Within r²SCAN, a selenium dopant on a carbon site in MAX-phase V2GaC (1-in-8 replacement) is found to have a substitution energy E_sub of 4.1 eV.